Calculated properties

At the DFT (PBEsol) level, cubic FeCoAl₂(110) (Fm3̄m) (8.0 Å film) shows a mean distance to the nearest neighbour of 2.434 Å, a distance between the film's outermost nuclei of 6.234 Å and a shortest distance between two atoms of 2.411 Å.

According to HSE06 hybrid DFT, trigonal Sr₂CN₂F₂(112̄0) (P3̄m1) (8.0 Å film) has a mean distance to the nearest neighbour of 1.900 Å, a distance between the film's outermost nuclei of 6.054 Å and a shortest distance between two atoms of 1.225 Å.